{"compound": "MoO3SW", "system": "free-standing 2D crystal", "method": "revPBE", "energy of mixing from WMoO4 and WMoS4 as such sheets [meV/atom]": 34.88}